DFT results

| crystal | system | method | remark | bond length Cl-Zr [Å] | height above the adsorbate-free surface's top heavy atom [Å] |
|---|---|---|---|---|---|
| Si(111), with one OH on each top Si atom | Cl atom (in Cl3Zr; bonded to Zr; one of 3 alike) of reacted ZrCl4 (split into Cl3Zr (on O) and Cl (with no bond to the surface)), coverage 0.87 per nm² | r2SCAN+rVV10 | an idealized termination; other products may be lower | 2.34 | 2.6 |